Simulation summary

Q: What does r2SCAN+U+rVV10 give for MnInI3 (space group #188)?
A: The maximum local moment m_max is 4.62 μ_B, the magnetization is 0.00 T and the magnetic energy difference ΔE = E_other − EFM (lowest-energy other order) is -13 meV per magnetic atom.

Task: estimate the r2SCAN+U result for Al2MoF9 (space group #164).
Answer: maximum local moment m_max 1.74 μ_B, magnetization 0.00 T and magnetic energy difference ΔE = E_other − EFM (lowest-energy other order) -1 meV per magnetic atom